Relaxed structures from a DFT study of W on Si's site near the interface of SiO2 on Si(001) (model 3)

They can include metastable forms and reference structures, such as a clean host or a free molecule. Learned potentials proposed many of the starting structures, and made any amorphous part.

A periodic cell (H6O69Si132W, charge +2), relaxed in r2SCAN:
208
Lattice="10.8886 0 0 0 10.8886 0 0.5359 0.1607 30.0152" pbc="T T T"
O 2.927 7.922 0.063
O 8.324 2.66 0.228
Si 4.188 8.881 0.405
Si 4.426 4.016 0.571
Si 1.685 6.962 0.586
Si 1.24 1.412 0.72
Si 7.298 1.484 0.733
Si 7.538 7.306 0.75
Si 9.209 9.058 0.716
Si 9.432 3.744 0.809
O 3.683 10.362 0.806
Si 2.827 5.281 1.844
Si 0.167 8.172 1.942
Si 2.781 0.21 1.99
Si 5.702 2.712 2.026
Si 8.372 5.476 1.967
Si 5.67 8.031 1.981
Si 8.327 10.768 2.09
Si 10.877 2.624 2.218
Si 1.485 4.04 3.349
Si 4.229 6.651 3.259
Si 1.514 9.557 3.3
Si 4.247 1.414 3.37
Si 7.012 4.111 3.37
Si 9.76 6.773 3.359
Si 6.843 9.522 3.394
Si 9.617 1.218 3.525
Si 2.89 8.118 4.61
Si 2.865 2.731 4.744
Si 0.183 5.418 4.75
Si 5.58 5.402 4.729
Si 8.307 8.136 4.684
Si 8.298 2.699 4.774
Si 0.178 10.806 4.796
Si 5.545 10.899 4.763
Si 1.513 1.337 6.096
Si 6.923 1.358 6.117
Si 9.696 4.049 6.094
Si 4.228 4.073 6.107
Si 1.547 6.802 6.058
Si 6.951 6.785 6.065
Si 4.194 9.482 6.053
Si 9.655 9.469 6.101
Si 8.316 5.414 7.434
Si 0.156 8.121 7.444
Si 5.582 8.154 7.434
Si 2.856 10.846 7.447
Si 0.155 2.691 7.472
Si 5.577 2.712 7.48
Si 2.883 5.45 7.467
Si 8.311 10.872 7.457
Si 4.204 1.345 8.791
Si 9.664 1.344 8.833
Si 1.519 4.065 8.805
Si 6.956 4.076 8.817
Si 4.237 6.811 8.831
Si 9.681 6.764 8.792
Si 1.485 9.504 8.809
Si 6.926 9.526 8.802
Si 8.302 8.133 10.128
Si 2.883 2.709 10.182
Si 8.304 2.715 10.209
Si 5.611 5.439 10.191
Si 11.041 5.405 10.17
Si 2.857 8.171 10.196
Si 5.562 10.906 10.167
Si 11.03 10.861 10.193
Si 1.52 1.347 11.526
Si 4.25 4.079 11.543
Si 1.507 6.761 11.524
Si 6.971 6.806 11.542
Si 9.627 9.485 11.497
Si 4.197 9.58 11.536
Si 6.879 1.392 11.55
Si 9.682 4.081 11.557
Si 10.964 8.079 12.844
Si 5.59 8.213 12.839
Si 8.218 10.834 12.821
Si 11.07 2.7 12.887
Si 2.914 5.441 12.909
Si 8.332 5.447 12.943
Si 5.571 2.769 13.004
Si 2.859 10.921 12.967
Si 9.587 1.318 14.075
Si 1.429 9.436 14.133
Si 1.563 4.06 14.248
Si 4.278 6.889 14.219
Si 9.666 6.794 14.35
Si 6.889 9.53 14.274
Si 4.202 1.416 14.394
Si 6.969 4.163 14.361
Si 10.883 10.756 15.398
Si 2.812 8.177 15.536
Si 8.384 2.679 15.554
Si 11.105 5.394 15.62
Si 5.769 5.769 15.674
Si 8.269 8.203 15.664
Si 5.584 10.911 15.697
Si 3.055 2.981 15.784
O 1.063 0.915 16.067
Si 10.111 3.653 16.81
Si 4.222 4.641 16.898
Si 1.79 6.573 16.922
Si 3.992 9.644 16.893
Si 9.409 9.771 16.937
Si 7.266 1.162 16.953
Si 0.823 2.007 17.246
O 2.341 2.603 17.265
Si 6.911 7.15 17.273
O 3.016 5.62 17.446
O 8.345 10.915 17.454
H 3.075 10.579 17.605
O 6.76 2.019 18.243
O 5.02 4.022 18.169
H 9.704 4.027 18.176
O 1.077 7.226 18.226
O 9.999 9.012 18.26
Si 5.364 8.557 18.398
O 11.187 1.179 18.529
Si 6.321 3.426 18.913
O 7.559 4.483 18.928
O 9.559 6.454 18.961
Si 10.62 7.691 18.983
Si 7.983 6.049 19.151
O 5.961 9.851 19.234
O 4.753 7.535 19.533
Si 10.916 1.235 20.123
O 5.859 3.14 20.415
O 9.325 1.185 20.483
O 11.038 8.132 20.48
O 0.674 2.615 20.623
O 7.702 6.38 20.728
Si 5.634 10.426 20.724
O 4.654 0.818 20.772
O 0.699 10.784 20.752
O 3.26 2.998 21.009
Si 4.536 7.692 21.141
Si 4.713 2.366 21.245
O 1.572 4.986 21.369
Si 10.931 9.454 21.41
O 7.03 10.902 21.358
Si 1.77 3.367 21.533
O 3.007 7.297 21.481
O 4.902 9.225 21.538
Si 8.586 0.267 21.609
O 9.349 9.73 21.656
O 5.489 6.705 21.988
Si 6.994 6.158 22.176
Si 2.292 6.096 22.297
O 6.99 4.596 22.628
O 5.205 2.552 22.783
O 0.779 9.195 22.816
O 8.723 1.002 23.037
O 1.49 2.845 23.036
O 3.44 5.28 23.102
O 1.29 6.698 23.409
O 7.681 7.019 23.372
Si 6.204 3.547 23.588
H 1.971 3.239 23.769
Si 0.643 8.069 23.959
O 9.995 7.788 24.29
Si 8.079 1.26 24.479
O 7.212 2.624 24.455
O 5.338 4.421 24.645
Si 3.906 5.152 24.627
Si 8.55 7.267 24.711
O 7.155 10.87 24.933
O 2.757 4.209 25.295
O 4.011 6.603 25.332
O 1.359 8.581 25.302
O 9.301 1.434 25.521
O 8.678 5.86 25.526
O 7.92 8.419 25.692
O 5.404 8.882 25.748
H 2.826 10.592 25.807
Si 6.861 9.627 25.944
O 0.745 2.677 26.112
Si 4.515 7.682 26.421
Si 2.134 9.448 26.413
Si 10.145 2.248 26.616
Si 2.014 3.558 26.563
O 9.347 3.624 26.954
Si 8.94 5.197 26.974
O 3.242 8.439 27.085
O 3.092 2.59 27.305
O 5.216 4.219 27.351
O 5.463 1.529 27.47
O 5.394 6.865 27.527
O 1.107 10.01 27.534
O 1.603 4.757 27.555
O 10.148 6.02 27.709
O 7.571 5.331 27.826
O 10.335 1.223 27.87
Si 4.558 2.854 27.899
Si 5.992 5.465 28.069
W 6.212 10.889 28.175
Si 0.546 5.476 28.532
Si 11.051 10.822 28.556
O 5.592 9.398 29.011
O 9.964 9.78 29.187
O 1.347 6.651 29.298
H 7.728 7.228 29.346
O 7.354 0.799 29.384
O 4.538 2.983 29.512
O 10.899 4.373 29.579
O 5.715 5.328 29.674
O 1.015 0.432 29.836
H 2.331 2.575 29.814

A periodic cell (H6O69Si132W, charge +2), relaxed in r2SCAN:
208
Lattice="10.8886 0 0 0 10.8886 0 0.5359 0.1607 30.0152" pbc="T T T"
O 2.692 8.261 0.012
O 8.312 2.703 0.262
Si 3.559 9.606 0.272
Si 1.597 7.12 0.548
O 5.202 9.226 0.539
Si 4.406 4.177 0.63
Si 1.249 1.347 0.707
Si 7.612 7.333 0.737
Si 9.192 9.131 0.733
Si 9.463 3.775 0.802
Si 7.27 1.65 0.973
Si 2.837 5.5 1.818
Si 5.836 8.26 1.899
Si 2.78 0.128 1.987
Si 8.409 5.511 1.983
Si 0.112 8.24 1.981
Si 5.671 2.896 2.128
Si 8.389 10.872 2.144
Si 0.066 2.679 2.18
Si 4.256 6.91 3.157
Si 4.261 1.425 3.328
Si 1.53 4.151 3.307
Si 7.023 4.248 3.439
Si 9.76 6.818 3.397
Si 1.463 9.603 3.355
Si 9.679 1.337 3.549
Si 6.934 9.616 3.46
Si 2.896 8.219 4.625
Si 2.878 2.785 4.688
Si 5.579 5.596 4.688
Si 8.337 8.188 4.73
Si 5.564 0.081 4.77
Si 8.314 2.791 4.787
Si 0.209 5.469 4.752
Si 0.179 10.896 4.839
Si 4.243 4.169 6.04
Si 1.536 1.426 6.104
Si 6.939 1.435 6.121
Si 9.716 4.121 6.115
Si 1.567 6.862 6.06
Si 6.952 6.877 6.104
Si 9.672 9.539 6.134
Si 4.206 9.565 6.071
Si 5.583 2.808 7.446
Si 2.892 5.496 7.449
Si 8.32 5.479 7.44
Si 0.174 8.182 7.447
Si 8.306 0.046 7.466
Si 0.163 2.753 7.482
Si 5.579 8.232 7.456
Si 2.868 10.927 7.452
Si 4.222 1.425 8.783
Si 9.672 1.393 8.84
Si 1.532 4.12 8.811
Si 6.966 4.129 8.82
Si 9.693 6.824 8.796
Si 4.243 6.852 8.831
Si 1.503 9.561 8.812
Si 6.93 9.589 8.823
Si 8.306 8.182 10.127
Si 5.56 0.08 10.164
Si 2.887 2.76 10.181
Si 8.302 2.757 10.205
Si 5.612 5.482 10.186
Si 11.042 5.452 10.162
Si 2.858 8.211 10.188
Si 11.033 10.903 10.189
Si 1.528 1.381 11.524
Si 4.259 4.114 11.548
Si 1.512 6.796 11.524
Si 6.978 6.839 11.538
Si 9.636 9.521 11.501
Si 4.203 9.617 11.53
Si 6.886 1.426 11.559
Si 9.691 4.114 11.553
Si 10.964 8.104 12.837
Si 5.589 8.24 12.822
Si 8.219 10.86 12.821
Si 11.065 2.725 12.876
Si 2.91 5.467 12.902
Si 8.331 5.471 12.93
Si 5.566 2.791 13.003
Si 2.856 10.945 12.959
Si 9.594 1.334 14.082
Si 1.431 9.453 14.131
Si 1.568 4.067 14.243
Si 4.278 6.91 14.208
Si 9.671 6.806 14.339
Si 6.892 9.536 14.266
Si 4.202 1.425 14.398
Si 6.973 4.173 14.351
Si 10.877 10.756 15.396
Si 2.812 8.19 15.527
Si 8.373 2.687 15.555
Si 11.099 5.397 15.601
Si 5.756 5.762 15.649
Si 8.261 8.197 15.651
Si 5.578 10.906 15.685
Si 3.031 2.971 15.791
O 1.058 0.893 16.099
Si 10.107 3.657 16.801
Si 7.255 1.15 16.939
Si 4.206 4.637 16.882
Si 1.784 6.574 16.895
Si 3.999 9.636 16.901
Si 9.397 9.759 16.93
Si 0.799 1.998 17.259
O 2.317 2.599 17.279
Si 6.907 7.12 17.251
O 3.01 5.626 17.431
O 8.338 10.909 17.448
H 3.093 10.569 17.629
O 6.718 1.979 18.237
O 5.003 4.018 18.155
H 9.715 4.038 18.169
O 1.062 7.218 18.201
O 9.977 8.995 18.26
Si 5.369 8.517 18.385
O 11.12 1.173 18.537
Si 6.289 3.392 18.896
O 7.546 4.427 18.899
O 9.545 6.424 18.94
Si 10.603 7.663 18.959
Si 7.973 5.994 19.113
O 5.981 9.789 19.249
O 4.761 7.48 19.516
Si 10.865 1.189 20.134
O 5.811 3.109 20.399
O 11.031 8.077 20.463
O 9.288 1.129 20.561
O 0.622 2.566 20.638
O 7.688 6.282 20.7
Si 5.623 10.358 20.73
O 0.666 10.732 20.738
O 4.65 0.755 20.759
O 3.216 2.912 21.011
Si 4.539 7.619 21.12
Si 4.684 2.306 21.228
O 1.536 4.917 21.372
Si 10.921 9.392 21.396
O 7.003 10.82 21.41
Si 1.733 3.297 21.541
O 3.013 7.205 21.457
O 4.882 9.153 21.535
Si 8.562 0.172 21.66
O 9.338 9.643 21.665
O 5.487 6.628 21.975
Si 6.984 6.052 22.141
Si 2.297 6.014 22.279
O 6.974 4.499 22.635
O 5.172 2.482 22.772
O 0.787 9.131 22.796
O 1.445 2.769 23.04
O 8.681 0.819 23.137
O 3.435 5.156 23.061
O 7.711 6.912 23.314
O 1.345 6.642 23.422
Si 6.176 3.454 23.591
H 1.943 3.126 23.781
Si 0.667 8.008 23.943
O 10.023 7.685 24.258
O 7.15 2.497 24.47
Si 8.029 1.144 24.558
Si 3.862 5.022 24.595
Si 8.587 7.125 24.643
O 5.319 4.341 24.654
O 7.11 10.767 25.104
O 2.735 4.059 25.264
O 3.857 6.464 25.318
O 1.343 8.552 25.3
O 8.712 5.723 25.458
O 5.376 8.636 25.481
O 9.253 1.373 25.59
O 7.931 8.26 25.631
Si 6.782 9.359 25.81
H 2.794 10.589 25.763
O 0.716 2.64 26.152
Si 4.464 7.561 26.317
Si 2.138 9.433 26.383
Si 1.991 3.525 26.583
Si 10.12 2.203 26.655
Si 8.945 5.151 26.95
O 9.326 3.575 27.004
O 3.291 8.441 27.019
O 3.054 2.598 27.389
O 5.301 4.05 27.429
O 5.348 6.759 27.429
O 1.603 4.787 27.512
O 6.556 9.729 27.462
O 1.141 9.983 27.545
O 10.144 6.014 27.651
O 7.577 5.352 27.781
O 10.344 1.191 27.912
O 5.213 1.329 27.922
Si 5.998 5.404 28.042
Si 4.485 2.813 28.078
Si 0.544 5.508 28.495
Si 11.058 10.777 28.563
W 5.911 10.754 28.808
O 9.942 9.754 29.166
O 1.315 6.711 29.258
H 7.751 7.279 29.341
O 10.897 4.41 29.547
H 2.303 2.431 29.715
O 4.386 3.134 29.657
O 5.746 5.378 29.652
O 0.993 0.334 29.885
O 6.979 0.885 29.865

A periodic cell (H6O69Si132W, charge +3, net moment 1 μB), relaxed in r2SCAN:
208
Lattice="10.8886 0 0 0 10.8886 0 0.5359 0.1607 30.0152" pbc="T T T"
O 2.938 7.919 0.066
O 8.346 2.647 0.231
Si 4.202 8.871 0.407
Si 4.427 4.016 0.567
Si 1.692 6.961 0.581
Si 1.242 1.399 0.712
Si 7.307 1.483 0.731
Si 7.551 7.291 0.747
Si 9.214 9.05 0.708
Si 9.45 3.735 0.807
O 3.707 10.357 0.805
Si 2.832 5.278 1.842
Si 0.174 8.169 1.937
Si 2.793 0.204 1.981
Si 5.713 2.709 2.014
Si 8.383 5.464 1.968
Si 5.683 8.016 1.982
Si 8.329 10.758 2.084
Si 10.893 2.616 2.22
Si 1.495 4.035 3.348
Si 4.235 6.642 3.256
Si 1.524 9.552 3.293
Si 4.258 1.41 3.361
Si 7.018 4.106 3.366
Si 9.771 6.768 3.353
Si 6.851 9.511 3.392
Si 9.623 1.209 3.516
Si 2.899 8.11 4.608
Si 2.878 2.721 4.74
Si 0.192 5.412 4.749
Si 5.592 5.394 4.73
Si 8.316 8.127 4.683
Si 8.305 2.688 4.769
Si 0.187 10.796 4.792
Si 5.553 10.892 4.757
Si 4.2 9.478 6.047
Si 1.519 1.332 6.088
Si 6.928 1.351 6.112
Si 9.7 4.044 6.086
Si 4.235 4.068 6.104
Si 1.554 6.797 6.055
Si 6.956 6.781 6.064
Si 9.663 9.463 6.096
Si 8.322 5.405 7.434
Si 0.167 8.114 7.446
Si 5.589 8.15 7.435
Si 2.863 10.839 7.446
Si 0.161 2.683 7.469
Si 5.587 2.701 7.483
Si 2.893 5.441 7.467
Si 8.319 10.862 7.456
Si 4.204 1.343 8.79
Si 9.664 1.343 8.827
Si 1.519 4.063 8.799
Si 6.957 4.075 8.814
Si 4.239 6.811 8.827
Si 9.68 6.763 8.788
Si 1.487 9.505 8.806
Si 6.926 9.526 8.8
Si 8.306 8.129 10.13
Si 2.887 2.706 10.184
Si 8.308 2.709 10.213
Si 5.614 5.436 10.192
Si 11.045 5.399 10.17
Si 2.861 8.166 10.197
Si 5.567 10.901 10.174
Si 11.032 10.858 10.194
Si 1.514 1.353 11.522
Si 4.245 4.085 11.541
Si 1.5 6.766 11.52
Si 6.966 6.81 11.54
Si 9.621 9.492 11.495
Si 4.19 9.583 11.537
Si 6.872 1.401 11.552
Si 9.675 4.087 11.556
Si 10.96 8.08 12.845
Si 5.589 8.213 12.845
Si 8.214 10.836 12.827
Si 11.07 2.7 12.895
Si 2.909 5.446 12.909
Si 8.331 5.449 12.95
Si 5.566 2.774 13.009
Si 2.856 10.923 12.969
Si 9.567 1.339 14.076
Si 1.414 9.449 14.13
Si 1.551 4.077 14.248
Si 4.261 6.899 14.219
Si 6.878 9.539 14.279
Si 4.191 1.426 14.394
Si 6.957 4.174 14.364
Si 9.658 6.803 14.351
Si 10.87 10.767 15.399
Si 2.801 8.191 15.54
Si 8.374 2.691 15.567
Si 11.093 5.402 15.629
Si 5.76 5.782 15.675
Si 8.258 8.207 15.667
Si 5.57 10.919 15.701
Si 3.044 2.989 15.786
O 1.049 0.928 16.06
Si 10.103 3.663 16.823
Si 4.209 4.655 16.909
Si 1.777 6.588 16.928
Si 3.979 9.656 16.899
Si 7.249 1.172 16.961
Si 9.394 9.78 16.95
Si 0.816 2.01 17.253
O 2.334 2.61 17.263
Si 6.901 7.157 17.28
O 3.003 5.633 17.446
O 8.328 10.922 17.454
H 3.059 10.589 17.608
O 6.742 2.028 18.246
O 5.011 4.035 18.17
H 9.698 4.036 18.189
O 1.066 7.244 18.227
O 9.99 9.024 18.266
Si 5.353 8.567 18.406
O 11.18 1.172 18.526
Si 6.309 3.436 18.921
O 7.549 4.491 18.921
O 9.55 6.465 18.953
Si 10.611 7.702 18.993
Si 7.979 6.052 19.158
O 5.953 9.861 19.232
O 4.746 7.539 19.532
Si 10.914 1.235 20.125
O 5.847 3.153 20.42
O 9.322 1.183 20.479
O 11.03 8.138 20.486
O 0.672 2.62 20.609
O 7.7 6.382 20.73
Si 5.632 10.431 20.73
O 4.655 0.823 20.774
O 0.701 10.787 20.754
O 3.253 2.997 21.016
Si 4.531 7.694 21.143
Si 4.707 2.37 21.254
O 1.568 4.989 21.362
Si 10.933 9.46 21.421
O 7.031 10.898 21.358
Si 1.762 3.37 21.531
O 3.002 7.299 21.478
O 4.9 9.226 21.537
Si 8.586 0.271 21.612
O 9.353 9.738 21.672
O 5.487 6.705 21.983
Si 6.989 6.155 22.179
Si 2.291 6.096 22.293
O 6.989 4.593 22.626
O 5.205 2.551 22.79
O 0.789 9.196 22.821
O 8.719 1.017 23.034
O 1.468 2.85 23.031
O 3.442 5.279 23.093
O 1.294 6.695 23.411
O 7.675 7.015 23.374
Si 6.203 3.549 23.592
H 1.951 3.239 23.766
Si 0.647 8.066 23.96
O 9.995 7.784 24.276
Si 8.083 1.27 24.479
O 7.21 2.629 24.466
O 5.339 4.428 24.646
Si 3.908 5.161 24.619
Si 8.557 7.256 24.704
O 7.159 10.874 24.933
O 2.758 4.224 25.294
O 4.023 6.618 25.313
O 1.351 8.571 25.312
O 9.302 1.432 25.525
O 8.687 5.854 25.524
O 7.926 8.412 25.685
O 5.407 8.902 25.78
H 2.825 10.582 25.805
Si 6.875 9.62 25.923
O 0.747 2.683 26.107
Si 4.516 7.68 26.423
Si 2.134 9.439 26.414
Si 10.151 2.248 26.615
Si 2.018 3.563 26.556
O 9.351 3.62 26.962
Si 8.947 5.193 26.973
O 3.242 8.43 27.089
O 3.094 2.589 27.295
O 5.236 4.196 27.352
O 5.441 1.499 27.496
O 5.391 6.852 27.522
O 1.115 10.003 27.544
O 1.614 4.756 27.558
O 10.154 6.017 27.709
O 7.579 5.334 27.825
O 10.345 1.22 27.868
Si 4.551 2.847 27.903
Si 5.999 5.455 28.063
W 6.232 10.879 28.179
Si 0.554 5.477 28.529
Si 11.051 10.815 28.554
O 5.605 9.39 29.01
O 9.956 9.772 29.178
O 1.353 6.654 29.296
H 7.734 7.215 29.346
O 7.39 0.801 29.359
O 4.524 2.983 29.516
O 10.913 4.375 29.583
O 5.718 5.324 29.67
H 2.321 2.556 29.795
O 1 0.415 29.85

A periodic cell (H6O69Si132W, charge +2, net moment 2 μB), relaxed in r2SCAN:
208
Lattice="10.8886 0 0 0 10.8886 0 0.5359 0.1607 30.0152" pbc="T T T"
O 2.93 7.924 0.069
O 8.339 2.655 0.232
Si 4.192 8.876 0.419
Si 4.421 4.021 0.582
Si 1.685 6.965 0.593
Si 1.239 1.406 0.72
Si 7.301 1.494 0.746
Si 9.21 9.058 0.72
Si 9.442 3.743 0.816
Si 7.543 7.303 0.758
O 3.698 10.366 0.804
Si 2.824 5.282 1.845
Si 0.169 8.175 1.942
Si 2.788 0.212 1.988
Si 5.708 2.717 2.022
Si 8.377 5.473 1.972
Si 5.675 8.026 1.992
Si 8.322 10.765 2.088
Si 10.884 2.622 2.224
Si 4.227 6.648 3.266
Si 1.519 9.56 3.3
Si 4.251 1.417 3.37
Si 1.488 4.041 3.356
Si 7.015 4.114 3.377
Si 9.764 6.776 3.362
Si 6.845 9.521 3.402
Si 9.617 1.215 3.525
Si 2.89 8.118 4.611
Si 2.869 2.73 4.743
Si 5.585 5.4 4.732
Si 8.308 8.135 4.686
Si 8.3 2.696 4.771
Si 0.184 5.419 4.751
Si 0.179 10.806 4.795
Si 5.545 10.9 4.762
Si 1.515 1.338 6.095
Si 6.924 1.358 6.119
Si 9.696 4.049 6.094
Si 4.23 4.072 6.111
Si 1.548 6.802 6.061
Si 6.952 6.787 6.069
Si 4.194 9.483 6.054
Si 9.659 9.468 6.102
Si 8.316 5.411 7.433
Si 0.157 8.12 7.444
Si 5.584 8.155 7.434
Si 2.856 10.846 7.445
Si 0.156 2.69 7.47
Si 5.58 2.709 7.481
Si 2.886 5.449 7.465
Si 8.313 10.871 7.455
Si 4.204 1.344 8.792
Si 9.664 1.345 8.832
Si 1.518 4.066 8.804
Si 6.956 4.076 8.818
Si 4.238 6.812 8.831
Si 9.679 6.763 8.791
Si 1.484 9.505 8.809
Si 6.926 9.528 8.803
Si 8.302 8.132 10.125
Si 2.883 2.709 10.179
Si 8.304 2.714 10.207
Si 5.611 5.439 10.188
Si 11.04 5.404 10.166
Si 2.856 8.17 10.192
Si 5.562 10.905 10.167
Si 11.03 10.861 10.19
Si 1.518 1.35 11.524
Si 6.877 1.394 11.55
Si 4.248 4.081 11.541
Si 1.503 6.763 11.521
Si 6.969 6.808 11.54
Si 9.624 9.488 11.495
Si 4.194 9.58 11.535
Si 9.68 4.082 11.556
Si 10.962 8.079 12.839
Si 5.588 8.213 12.836
Si 8.216 10.834 12.819
Si 11.068 2.701 12.885
Si 2.911 5.444 12.903
Si 8.331 5.448 12.941
Si 5.568 2.771 13.001
Si 2.857 10.922 12.964
Si 9.581 1.323 14.073
Si 1.423 9.439 14.129
Si 1.559 4.066 14.244
Si 4.272 6.892 14.215
Si 9.663 6.797 14.346
Si 6.885 9.531 14.272
Si 4.199 1.418 14.392
Si 6.965 4.166 14.358
Si 10.879 10.759 15.394
Si 2.808 8.181 15.532
Si 8.379 2.682 15.553
Si 11.1 5.397 15.616
Si 5.765 5.771 15.668
Si 8.265 8.204 15.659
Si 5.579 10.912 15.694
Si 3.05 2.982 15.778
O 1.06 0.913 16.067
Si 10.107 3.655 16.808
Si 4.216 4.645 16.895
Si 1.786 6.577 16.917
Si 3.987 9.647 16.892
Si 9.403 9.773 16.935
Si 7.26 1.164 16.951
Si 0.822 2.009 17.243
O 2.339 2.606 17.26
Si 6.906 7.151 17.27
O 3.011 5.623 17.443
O 8.339 10.917 17.453
H 3.07 10.58 17.606
O 6.753 2.018 18.242
O 5.015 4.025 18.164
H 9.702 4.028 18.174
O 1.073 7.23 18.222
O 9.995 9.015 18.259
Si 5.36 8.559 18.394
O 11.187 1.183 18.529
Si 6.315 3.428 18.909
O 7.554 4.483 18.924
O 9.556 6.456 18.957
Si 10.616 7.692 18.979
Si 7.98 6.049 19.145
O 5.962 9.85 19.233
O 4.752 7.535 19.531
Si 10.914 1.235 20.121
O 5.852 3.145 20.412
O 9.323 1.182 20.48
O 11.036 8.132 20.476
O 0.669 2.614 20.629
O 7.7 6.378 20.724
Si 5.634 10.425 20.722
O 4.654 0.817 20.769
O 0.697 10.783 20.751
O 3.255 2.993 21.014
Si 4.536 7.692 21.138
Si 4.711 2.365 21.244
O 1.571 4.985 21.368
Si 10.93 9.453 21.407
O 7.028 10.9 21.361
Si 1.767 3.366 21.536
O 3.007 7.296 21.479
O 4.902 9.224 21.538
Si 8.586 0.265 21.607
O 9.349 9.729 21.658
O 5.49 6.706 21.986
Si 6.993 6.154 22.171
Si 2.295 6.095 22.295
O 6.989 4.593 22.624
O 5.207 2.549 22.782
O 0.781 9.192 22.812
O 8.726 1.001 23.035
O 1.485 2.851 23.041
O 3.444 5.278 23.098
O 1.296 6.697 23.411
O 7.682 7.012 23.369
Si 6.203 3.545 23.585
H 1.968 3.248 23.772
Si 0.646 8.068 23.957
O 9.997 7.781 24.283
Si 8.087 1.265 24.476
O 7.214 2.623 24.454
O 5.339 4.418 24.644
Si 3.911 5.159 24.623
Si 8.556 7.256 24.704
O 7.163 10.872 24.937
O 2.759 4.227 25.3
O 4.032 6.617 25.313
O 1.355 8.583 25.302
O 9.307 1.437 25.52
O 8.683 5.854 25.524
O 7.922 8.412 25.682
O 5.405 8.901 25.785
H 2.829 10.584 25.818
Si 6.874 9.623 25.935
O 0.747 2.689 26.114
Si 4.517 7.679 26.427
Si 2.132 9.441 26.418
Si 10.15 2.25 26.618
Si 2.018 3.567 26.566
O 9.344 3.62 26.959
Si 8.945 5.195 26.976
O 3.236 8.424 27.086
O 3.095 2.592 27.299
O 5.238 4.196 27.356
O 5.436 1.498 27.503
O 5.39 6.851 27.526
O 1.106 10.001 27.54
O 1.615 4.761 27.565
O 10.156 6.018 27.704
O 7.577 5.338 27.827
O 10.341 1.218 27.865
Si 4.552 2.847 27.913
Si 5.998 5.454 28.073
W 6.233 10.878 28.192
Si 0.551 5.481 28.538
Si 11.048 10.816 28.56
O 5.592 9.391 29.013
O 9.954 9.778 29.183
O 1.347 6.659 29.301
O 7.382 0.813 29.367
H 7.725 7.229 29.355
O 4.52 2.989 29.522
O 10.902 4.377 29.582
O 5.716 5.324 29.675
O 1.007 0.423 29.843
H 2.316 2.565 29.803
